Calculated properties

According to HSE06, a complex of a C atom occupying an Al lattice site and a Zr atom occupying an Al lattice site in sapphire (Al2O3) (charge +1, spin 1/2, about C3 symmetry, nucleus: O with 4 Al at 1.84 to 2.00 Å, 3.86 Å from the atom with the most spin, mean of 3 alike) (remark: this charge is never the stable one) has a ¹⁷O principal hyperfine coupling constant (smallest in magnitude) of -5.43 MHz, an oxygen-17 hyperfine interaction tensor eigenvalue with the middle absolute value of -5.45 MHz, a largest-magnitude principal value of the ¹⁷O hyperfine tensor of -7.81 MHz and a core-polarization contribution to the ¹⁷O isotropic hyperfine coupling constant of 0.42 MHz.